Simulation summary

crystal & space group & case & method & zero phonon line (hole capture at charge -1) [eV] & relaxation energy (hole capture at charge -1) [eV] & emission peak if radiative (hole capture at charge -1) [eV] & emission width at 300 K (hole capture at charge -1) [eV] \\
\hline
Ag2 Ge1 S2 Te1 & Imm2 & S$_{\mathrm{Ge}}$ & r2SCAN+rVV10 with HSE06 band edges & 0.83 & 0.12 & 0.70 & 0.19 \\